crystal	system	theory	remark	activation barrier from the separately adsorbed reactants [eV]
the reaction RuOF4* + AlH3* → AlH3F* + RuOF3* on Ru(0001)	-	optB88-vdW//rev-vdW-DF2	the same calculation in rev-vdW-DF2 missed its lab check	0.15
the reaction Rh(CH2CHCH2)3* + O* → Rh(CH2CHCH2)2(CH2CHCH)* + OH* on Rh(111) precovered with 10.2 O per nm²	1.57 nm² cell	r2SCAN+rVV10//rev-vdW-DF2	the same calculation in rev-vdW-DF2 missed its lab check on clean surfaces' barriers; the slab's lower magnetic state isn't used	1.73
reaction MoOCl₄* + B* → MoOCl₃* + BCl* on the Mo(110) surface	-	r2SCAN+rVV10//rev-vdW-DF2	the same calculation in rev-vdW-DF2 missed its lab check; the barrier may be far too high, as the path may not begin at the reactant's lowest pose	0.92
reaction CH₂CHCH₂* + O* → CH₂CCH₂* + OH* on the Cu(111) surface	-	r2SCAN+rVV10//rev-vdW-DF2	the same calculation in rev-vdW-DF2 missed its lab check	1.21
surface step W(CH₃)₆* + H* ⟶ W(CH₃)₅* + CH₄* on tetragonal WSi₂(112) terminated by Si	-	RPBE//rev-vdW-DF2	-	1.30
*Al(CH₃)₃ + *RhCl(PF₃)₂ → *Al(CH₃)₃Cl + *Rh(PF₃)₂ on the mixed Al/Rh-terminated RhAl(110) surface	-	optB88-vdW//rev-vdW-DF2	the same calculation in rev-vdW-DF2 missed its lab check; only an estimate, as no saddle converged	0.18
reaction CHCHCHCHCH* + O* → CHCHCHCHC* + OH* on the W(110) surface	-	optB88-vdW//rev-vdW-DF2	the same calculation in rev-vdW-DF2 missed its lab check	1.24
the reaction Ti(CH3)Cl3* + H* → Ti(CH3)Cl2* + HCl* on Si-terminated C54-TiSi2(111)	-	RPBE//rev-vdW-DF2	-	1.39
elementary step MoF₅(ads) + Si(ads) → MoF₄(ads) + SiF(ads) on the Si-terminated (110) surface of Mo₃Si	-	rev-vdW-DF2	this method missed its lab check; the path may rise further; only an estimate, as no saddle converged	0.84
SiF* + H* → HF* + Si* on the mixed nickel–silicon-terminated (111) surface of NiSi	-	r2SCAN+rVV10//rev-vdW-DF2	the same calculation in rev-vdW-DF2 missed its lab check	2.41
reaction Al(C2H5)3* + TiCpCl3* → Al(C2H5)3Cl* + TiCpCl2* on Al-terminated γ-TiAl(110)	-	r2SCAN+rVV10//rev-vdW-DF2	the same calculation in rev-vdW-DF2 missed its lab check; the energy of spin polarization is rev-vdW-DF2's; may be too high, as its change with spin is borrowed; only an estimate, as no saddle converged; the slab's lower magnetic state isn't used	0.40
hydrogen-transfer step CH₃OH* + Me-amd* → CH₃O* + HMe-amd* over Ir(111)	HMe-amd: N,N'-dimethylacetamidine, Me-amd: N,N'-dimethylacetamidinate	RPBE//rev-vdW-DF2	the top lies below the separated reactants or products	0.63
reaction CH₂CHC(O)CHCCHC* + O* → CHCHC(O)CHCCHC* + OH* on the Ni(111) surface	-	RPBE//rev-vdW-DF2	-	1.58
the reaction Al(CH3)2* + TiI4* → Al(CH3)2I* + TiI3* on Al-terminated Al3Ti(110)	-	optB88-vdW//rev-vdW-DF2	the same calculation in rev-vdW-DF2 missed its lab check; the saddle is only one stage's, and another may be higher; DFT didn't follow the whole path; further bonds break past the saddle	0.18
MoO₂Cl₂* + SiH₃* → MoO₂Cl* + SiH₃Cl* on tetragonal MoSi₂(112) (Si termination)	-	optB88-vdW//rev-vdW-DF2	the same calculation in rev-vdW-DF2 missed its lab check; only an estimate, as no saddle converged	3.19
reaction Co(CO)₃(NO)* + O* → Co(CO)₂(NO)* + CO₂* on the Co(0001) surface	-	RPBE//rev-vdW-DF2	a ligand is bound by another atom than usual; only an estimate, as no saddle converged	1.34
*Al(CH₃)₂ClF + *IrF₅ → *Ir(CH₃)F₅ + *Al(CH₃)ClF on the mixed Al/Ir-terminated IrAl(110) surface	-	optB88-vdW//rev-vdW-DF2	the same calculation in rev-vdW-DF2 missed its lab check; only an estimate, as no saddle converged	1.68